DFT results

[r2SCAN+rVV10] monoclinic La6SbAs5 (C2/m, no. 12): band centre from the Fermi level (filled shells, Sb 5p) = -1.46 eV, electrons per atom (filled shells, As 4s) = 1.6, band centre from the Fermi level (filled shells, As 4s) = -9.60 eV, electrons per atom (filled shells, As 4p) = 3.9, band centre from the Fermi level (filled shells, As 4p) = -1.65 eV